Calculated properties

## amorphous InGaZnO4, O atom (bonded to 1 In, 2 Ga and 1 Zn; 2.55 Å from the defect) at an O vacancy holding one H (charge -1; as H on metal; the missing O was bonded to 2 Ga and 1 Zn; nearest metals Ga at 1.6 Å, Zn at 1.6 Å, Ga at 1.9 Å, Zn at 3.6 Å and Ga at 3.8 Å)
r2SCAN meta-GGA results
remark: such values missed their lab check; a learned potential made the glass; metals trap two of the electrons, and in HSE06 such forms are almost never as stable as charge +1; includes a lasting rearrangement of the glass
NQCC C_Q for ¹⁷O: 5.00 MHz
η$_Q$: 0.68